Crystal  Space group  Method  Energy separation between the two highest valence bands [eV]
tetragonal Li7CoN4  P42/nmc, #137  r2SCAN  0.43